PBE0-D3(BJ) run on gaseous InH2 finished: permanent dipole moment = 0.42 D, E_HOMO = -5.42 eV, computed HOMO–LUMO gap = 2.86 eV, vibrational zero-point energy = 23.4 kJ mol⁻¹, S°_298 = 234 J/(mol K), harmonic IR peak position of the most intense band = 1686 cm⁻¹
r²SCAN run on alpha-AlF3 (space group R-3c), In incorporated on the Al sublattice finished: shortest In–F separation, defect charge 0 = 2.03 Å, displacement of In from the lattice site in charge state 0 = 0.01 Å, shortest In–F separation, defect charge -1 = 2.18 Å, displacement of In from the lattice site in charge state -1 = 0.24 Å, shortest In–F separation, defect charge -2 = 2.20 Å, displacement of In from the lattice site in charge state -2 = 0.67 Å
transition-state theory on r2SCAN+rVV10 run on bare W(110) slab, MoOF4 adsorbed on a full inhibitor layer of (dimethylamino)trimethylsilane (bound by SiMe3(NMe2) → SiC5H14N* + ½ H2; 2.0 per nm²), surface cell area 1.48 nm², p = 10 Pa (remark: not checked against measurements; with estimated vibrations) finished: log10 of the equilibrium fractional coverage of the molecular (non-dissociated) precursor state at 400 °C, ignoring its reactions = -0.2
PBE0-D3(BJ)//ωB97X-D3(BJ) run on gas-phase dissociative ionization e⁻ + BMe2(iPr) → BMe(iPr) + CH3⁺ + 2 e⁻ (remark: not checked against measurements) finished: minimum energy thermochemically required for the reaction at 0 K = 14.27 eV